Calculated properties

According to r2SCAN, of the electrons alone, at long wavelengths, scandium oxyhydroxide (space group Cmc2_1) has a n of 1.857 and a linear birefringence of 0.158. According to r2SCAN+rVV10, Pb2SeI2 (space group R-3m) has a hole effective mass in the heaviest direction of 0.719 m_e, a separation ΔE between the top valence band and the next lower band at the hole band edge of 1.09 eV and an electron DOS effective mass m*_DOS (limited) of 0.34 m_e.